[HSE06 hybrid DFT] Si, Be_Si center, charge -1, spin 1/2, about C3v symmetry, nucleus: Si with 1 Be at 2.20 Å and 3 Si at 2.35 to 2.37 Å, 3.65 Å from the atom with the most spin, mean of 3 alike (remark: probably depends on the cell's size; the isotropic part lacks core polarization): isotropic part of the ²⁹Si hyperfine tensor = -5.92 MHz, silicon-29 dipolar hyperfine coupling constant (A∥ − A_iso)/2 = -3.30 MHz
[r²SCAN on HSE06 geometries] 3C-SiC (F-43m), vacancy of C, 3C polytype, charge +1, spin 1/2, about Cs symmetry, nucleus: Si with 3 C at 1.86 to 1.90 Å, 3.22 Å from the atom with the most spin, mean of 2 alike (remark: the isotropic part lacks core polarization): isotropic part of the ²⁹Si hyperfine tensor = -137 MHz, silicon-29 dipolar hyperfine coupling constant (A∥ − A_iso)/2 = -17.3 MHz